Computed values

[r2SCAN+rVV10] Si₂Ge-back-bonded Ge dangling bond near the interface of SiO2 with strain-free Si0.25Ge0.75(001), 0.9 Å into the Si0.25Ge0.75 from interface 1, total charge 0, reaction: Ge• + H2O → Ge-OH + H (remark: one path at one site in one model; the released atom ends up bonded, not free; not checked against measurements): energy barrier from the initial state to the transition state = 0.98 eV
[r2SCAN+rVV10] Si2Cl6 on hydroxylated β-phase Ga2O3(010), 5.8 terminal and 5.8 bridging OH per nm², not dissociated, surface concentration 0.73E14 cm-2 (remark: not checked against measurements; partly dissociated, with a bond stretched by over 18%; at best metastable, as a reacted form is lower in r2SCAN+rVV10; a bond of the surface opens): electronic adsorption energy ΔE_ads, exothermic negative = -1.25 eV